Computed values

With HSE06, we obtain for Ir on Ge's site in cristobalite-like GeSe2 in I-42d an emission width at 300 K (electron capture at charge 0) of 0.30 eV.
With r²SCAN, we obtain for a near-interface interstitial O atom in the HfO2-on-GaN(0001) stack (3.5 Å into the amorphous HfO2 from interface 1, the Ga face, (0001), of GaN against HfO2, bonded to 3 Hf + 1 O at charge 0, bonded to 4 Hf at charge -2, Fermi level at the VBM of GaN, against O2 molecules) (remark: one site in one model; not converged with the cell's size; not checked against measurements) a formation energy (charge -1) of 1.28 eV.
With r2SCAN+rVV10//rev-vdW-DF2, we obtain for the reaction Ni(EtCp)2* → Ni(cyclo[C(CHCH3)CHCHCHCH])(EtCp)* + H* on Al/Ni-terminated NiAl(110) precovered with 1.8 CH3CH(CH2)CH3 per nm² (surface cell area 1.64 nm²) (remark: the same calculation in rev-vdW-DF2 missed its lab check on clean surfaces' barriers; it binds differently on the clean surface) an energy of the transition state less that on the clean surface, both relative to the gas of 0.03 eV.
With PBE0-D3(BJ)//ωB97X-D3(BJ), we obtain for the gas-phase dissociative ionization e⁻ + ZrCl3(dmae) → ZrCl3⁺ + dmae + 2 e⁻ (dmae: 2-dimethylaminoethoxo) (remark: not checked against measurements) a thermochemical threshold energy at 0 K of 13.14 eV.
Calculations on one Ge adatom on 4H-polytype SiC(0001) with every top Si capped by one H with r2SCAN+rVV10 (remark: this method missed its lab check on barriers; the adatom is metastable, as it's lower once it enters or rearranges the surface; it may sink or react before it hops; it has partly or wholly broken a bond of the surface; assumes that the spin changes freely along the path) yield a hopping diffusion barrier in the easiest direction of 0.939 eV.
With HSE06, we obtain for interstitial Si near the interface of Si4O5N2 on Si(001) (1.6 Å from interface 1 into the Si, q = +2: bonded to 5 Si, q = -1: bonded to 4 Si) (remark: one site in one model; the defect moves or rebonds away from this site; its depth differs with its charge; this method missed its lab check) a transition level above valence band of Si (+2/+1) of 0.05 eV, a transition level below conduction band of Si (+2/+1) of 1.08 eV, a transition level above valence band of amorphous Si4O5N2 (+2/+1) of 2.55 eV and a transition level below conduction band of amorphous Si4O5N2 (+2/+1) of 3.45 eV.
With HSE06 at r2SCAN's lattice, we obtain for the S(C)–S(C) pair in C in #227 (C2h, q = +1) a mean distance from S to 3 C neighbours (for the other of the defect's two S) of 1.705 Å and a mean distance from S to 3 C neighbours (for one of the defect's two S) of 1.705 Å.
With ωB97X-D3(BJ), we obtain for the gas-phase protolysis MoHCp(CO)3 + CH3OH → Mo(CH3O)Cp(CO)3 + H2 a reaction entropy at 298 K and 1 bar of -47.1 J/(mol K) and a zero-point contribution to the reaction enthalpy of -18.7 kJ/mol.